DFT results

Q: What does HSE06 give for vanadium substituting for Hf in HfNiP (Pnma) (substitution level 1/8)?
A: The density of states within about 0.4 eV of the Fermi energy is 0.331 states/eV per atom.

Task: estimate the r2SCAN+rVV10 result for Ca₂SiO₄ (C2/c).
Answer: calculated min. direct gap 5.072 eV

Task: estimate the r2SCAN+rVV10 result for the (11-20) surface of BaOsF6 (R-3m) (7.5 Å film).
Answer: electron affinity 4.81 eV

Task: estimate the HSE06 result for the neutral Vac_Ti defect in natisite-type Na₂TiGeO₅ (simulation box of 36 atoms).
Answer: calculated width of the largest electronic gap close to E_F 3.224 eV, calculated energy gap between occupied and unoccupied states 0.391 eV, total spin magnetic moment of the cell 4 μB and highest spin magnetic moment among all atomic sites 1.669 μB